Computed values

orthorhombic tungsten iron boride (W2FeB2) (space group Immm, #71) by r2SCAN → Curie Weiss temperature 183 K
AgNiTiS3 (space group P21/m) by r2SCAN → Curie Weiss temperature 134 K
FeCo3Al4 (space group P4/mmm) by r2SCAN (remark: The state that began with all its spins parallel has moments of quite other sizes and reversed spins on Co2, and lies 17 meV per spin above this order in r2SCAN, which is far more than spins in those directions do in the model. So its spins don't follow the model, and none of these values can be relied on) → Curie Weiss temperature 5560 K
monoclinic MoBr3Cl (space group C2/m, #12) by r2SCAN → Curie Weiss temperature 147 K
monoclinic cobalt gold fluoride (CoAu2F8) (space group C2/m, #12) by r2SCAN → Curie Weiss temperature -5.4 K
Cr2CoRh (space group Pmmm) by r2SCAN (remark: With all its spins parallel, the crystal lies 51 meV per spin above this order in r2SCAN, which is far less than in the model. So its spins don't follow the model, and none of these values can be relied on) → Curie Weiss temperature -1490 K
Eu2Si (space group Pnma) by r2SCAN+U → Curie Weiss temperature -34 K
Nb6VAl (space group Cmmm) by r2SCAN → Curie Weiss temperature 165 K
orthorhombic intermetallic EuMgPb (space group Pnma, #62) by r2SCAN+U → Curie Weiss temperature -29 K
rhombohedral intermetallic Nb2V3Mn (space group R-3m, #166) by r2SCAN → Curie Weiss temperature -18 K
tetragonal strontium iron hafnium oxide (Sr2FeHfO6) (space group P4/mmm, #123) by r2SCAN → Curie Weiss temperature 564 K
Bi2NiRuO6 (space group P21/c) by r2SCAN → Curie Weiss temperature -152 K
orthorhombic yttrium scandium antimonide (Y3ScSb2) (space group Immm, #71) by r2SCAN → Curie Weiss temperature 449 K
monoclinic Fe2La2Si2N (space group C2/m, #12) by r2SCAN → Curie Weiss temperature -1110 K
orthorhombic ordered CoTeBr0.5Cl0.5 (space group Pmm2, #25) by r2SCAN → Curie Weiss temperature 30 K
Chevrel-phase Mo6BaS8 by r2SCAN → Curie Weiss temperature 41 K